the bismuth cobalt aluminum oxide Bi2CoAlO6 [R3] was studied in vdW-DF-C09, where its orientationally averaged effective hole mass (harmonic average) equals 1.866 m₀.